Computed values

GeSi$_2$C$_2$Sn (Imm2), P = 3 GPa
functional: r2SCAN meta-GGA
lattice constant a: 3.185 Å
lattice constant b: 3.537 Å
lattice constant c: 15.69 Å
density: 5.101 g/cm³
mean distance to the nearest neighbour: 2.008 Å
shortest distance from C to its first shell of neighbours: 1.889 Å

Te (P3$_1$21), P = 4 GPa
functional: WC
remark: doubtful: it includes the strain energy of another functional's geometry
enthalpy relative to the Pm-3m structure: -1.04 meV/atom

ordered In$_{0.8}$Ga$_{0.2}$N (R3m)
functional: PET-MAD-S 1.6+D3(BJ) (machine-learned potential)
bulk modulus: 148 GPa

Zn$_3$Pb$_2$S$_4$Se (Imm2)
functional: LAK
theoretical smallest direct gap: 1.598 eV

InTe-II
functional: MACE-MPA-0 (machine-learned potential)
shear modulus (Hill average): 14.99 GPa
Young's modulus (Hill average): 39.46 GPa
elastic constant C11: 66.45 GPa
elastic constant C12: 20.54 GPa
elastic constant C44: 11.19 GPa

TaWSe$_2$Te$_2$, atomically thin sheet
functional: r2SCAN meta-GGA
density of states within about 0.2 eV of the Fermi level: 0.364 states/eV per atom

NiFeBAs (Pm), P = 6 GPa
functional: MACE-MPA-0 (machine-learned potential)
volume: 10.8 Å³ per atom

SnCSi$_2$O$_8$ (Pmmm)
functional: vdW-DF-cx
theoretical band gap: 0.17 eV